Computed values

InAu7O4 (space group C2/m) was studied in PBE, where its volume equals 19.3 Å³ per atom.
Within PBE, Al2Pb (space group I4/mmm) is found to have a volume of 22.6 Å³ per atom.